Computed values

## δ-FeAl3Si2 in Pbcn, Zn dopant on a Si site (Zn_{Si}), substitution level 1/8
LDA results
remark: doubtful: the average over energy may be far from the value at the Fermi level itself, and can even change the other way
density of states within about 0.4 eV of the Fermi energy: 0.295 states/eV per atom

## LiLaGe2 in Pnma, neutral La vacancy, 32-atom cell
HSE06 results
density of states within about 0.4 eV of the Fermi energy: 0.178 states/eV per atom

## AuCu6Ga in P-6m2, neutral Cu monovacancy (V_{Cu}) (site 1 of 2), 24-atom simulation cell
LDA results
density of states within about 0.4 eV of the Fermi energy: 0.288 states/eV per atom

## ScNi6Si6 in P6/mmm, Pt dopant on a Ni site (Pt_{Ni}), 5.56% Pt doping
r2SCAN results
remark: doubtful: the cells may differ in a second way, such as a distortion that only some of them made, so their differences needn't come from the stated change
density of states within about 0.4 eV of the Fermi energy: 0.492 states/eV per atom

## Ba2YHfO6 in Fm-3m, neutral Y on the Ba site (Y_{Ba}), 40-atom simulation cell
r2SCAN+rVV10 results
density of states within about 0.4 eV of the Fermi energy: 0.703 states/eV per atom

## CuInSn2 in P4/mmm, neutral Cu monovacancy (V_{Cu}), 32-atom simulation cell
PBEsol results
density of states within about 0.4 eV of the Fermi energy: 0.398 states/eV per atom

## SrPdP in P63/mmc, S dopant on a P site (S_{P}), substitution level 1/8
vdW-DF3-opt1 results
remark: doubtful
density of states within about 0.4 eV of the Fermi energy: 0.529 states/eV per atom

## Ni6InSb in P-6m2, neutral Ni monovacancy (V_{Ni}) (site 2 of 2), 24-atom simulation cell
r2SCAN+rVV10 results
density of states within about 0.4 eV of the Fermi energy: 0.870 states/eV per atom

## α-Ta2C in P-3m1, Ga dopant on a Ta site (Ga_{Ta}), 5.56% Ga doping
PBEsol results
density of states within about 0.4 eV of the Fermi energy: 0.315 states/eV per atom

## Ga2AlN2P in P63mc
PBEsol results
density of states within about 0.4 eV of the Fermi energy: 0.058 states/eV per atom

## La3Co3Ni3As5P in P1, middle pair
HISS results
density of states within about 0.4 eV of the Fermi energy: 0.328 states/eV per atom

## PdNiIn4 in Fmmm, neutral In self-interstitial (In_{i}), 24-atom simulation cell
HSE06 results
density of states within about 0.4 eV of the Fermi energy: 0.338 states/eV per atom